Task: estimate the DFT-LDA result for the (010) surface of InAlSe2 [Cc] (13.0 Å film).
Answer: electron affinity (EA) 3.9 eV

Q: What does HSE06 hybrid DFT give for Pt2Sn3 [R-3c] (remark: doubtful: it includes the strain energy of another functional's geometry)?
A: The ΔEf is -0.5 eV per atom.

Q: What does DFT (PBEsol) give for the (010) face of beryllium zinc selenide BeZnSe2 [Pmc21, no. 26] (d_slab = 13.2 Å)?
A: The ionization energy is 5.6 eV.

Q: What does r2SCAN meta-GGA give for a mercury substitutional on cadmium (Hg_{Cd}) (site 1 of 3) in Zn3Cd3Se2Te4 [P3m1, no. 156] (substituted fraction x = 1/12)?
A: The unit-cell edge length a is 4.364 angstrom, the lattice constant c is 21.69 angstrom, the average distance from the dopant site to its 4 nearest neighbors is 2.759 angstrom and the lattice volume change on a per-atom basis is 0.065 %.

Task: estimate the DFT (PBEsol) result for Ni4CoMnMg2N2 [I4/mmm, no. 139] (remark: not the ground state).
Answer: atomic volume 11 Å³ per atom

Task: estimate the r2SCAN meta-GGA result for a neutral bismuth-site vacancy (V_{Bi}) in intermetallic SrGaBi [Pnma, no. 62] (24-atom supercell).
Answer: mean outward relaxation of the nearest neighbours around the defect -0.135 angstrom and max. displacement of host atoms 0.353 angstrom

Q: What does PET-OMAD-S (machine-learned potential) give for intermetallic Ir2AuZn3 [P2/m, no. 10]?
A: The VRH shear modulus G is 69.28 GPa, the E_Hill is 185.7 GPa, the VRH Poisson's ratio is 0.340, the aggregate compressional wave velocity VP is 4.291 km/s, the transverse acoustic velocity vT in polycrystalline form is 2.113 km/s and the Debye temperature from elastic constants is 294.0 K.

Task: estimate the HSE06 hybrid DFT result for Sc6YSe7S [Pmm2, no. 25] (well-separated dopants) (remark: doubtful: it includes the strain energy of another functional's geometry).
Answer: pair interaction energy (negative = attractive) 0.360 eV